1. O6RuSnSr2 (space group I4/m), +1.2% [100] uniaxial strain: PBE (remark: not the ground state) V/N 13.3 Å³/atom